DFT results

When the F-F pair (F_O–F_i) in monoclinic HfO2 (charge -1, spin 1/2, on the O site with 3 Hf at a mean 2.08 Å, about C1 symmetry, nucleus: Hf with 7 O at 2.07 to 2.30 Å, 3.27 Å from the atom with the most spin) is calculated with HSE06 (remark: hardly checked against measurements for such a metal; the orbital term is left out, and may be large; the isotropic part lacks core polarization), the hafnium-177 hyperfine interaction tensor eigenvalue closest to zero is -5.68 MHz, the ¹⁷⁷Hf principal hyperfine coupling constant (middle by magnitude) is -19.0 MHz and the principal component of A(¹⁷⁷Hf) with the largest absolute value is -23.1 MHz.